First-principles data

Task: estimate the MACE-MPA-0 (machine-learned potential) result for Na$_{2}$ScBiS$_{4}$ [P2/m].
Answer: lowest optical-branch frequency at the BZ center (negative for an imaginary mode) 71.85 cm^-1